Calculated properties

| formula | case | method | remark | isotropic ²⁹Si hyperfine parameter A_iso [MHz] | b(²⁹Si) (A∥ = a + 2b) [MHz] |
|---|---|---|---|---|---|
| beta-silicon nitride | Os-for-Si substitution, charge -1, spin 1/2, about Cs symmetry, nucleus: Si with 4 N at 1.68 to 1.76 Å, 2.97 Å from the atom with the most spin, mean of 2 alike | r2SCAN on HSE06 geometries | the isotropic part lacks core polarization | -24.6 | -1.16 |